Simulation summary

DFT-r2SCAN gives platinum silicide (Pt4Si) in I4/m, tetragonal a ρ × λ (worst axis) of 12.7 ×10⁻¹⁶ Ω m².
r²SCAN+rVV10 gives C7H7KO6S in P-1, triclinic a K 3p electron count per atom (filled states) of 6.0, a potassium 3p band centre (filled states only, valence band top at zero) of -11.18 eV, a H 1s electron count per atom (filled states) of 0.6, a hydrogen 1s band centre (filled states only, valence band top at zero) of -5.98 eV, a C 2p electron count per atom (filled states) of 2.7 and a carbon 2p band centre (filled states only, valence band top at zero) of -4.46 eV.
DFT-r2SCAN predicts that the Mg-Au-In compound Mg3Au2In in P4/mmm, tetragonal has a K_0 of 66 GPa.
DFT-r2SCAN gives SrAu2Ga2Sn in P-3m1 a R at λ = 450 nm of 67 %, a R at λ = 550 nm of 73 %, a R at λ = 633 nm of 77 % and a R at λ = 650 nm of 78 %.